First-principles data

1. amorphous In-Zn oxide (In:Zn = 1:3), O atom (bonded to 1 In and 3 Zn at 1.97 to 2.20 Å), defect-free, quenched sample 6: HSE06 on r2SCAN geometries (remark: such values missed their lab check; a learned potential made the glass) quadrupole coupling C_Q of ¹⁷O -2.61 MHz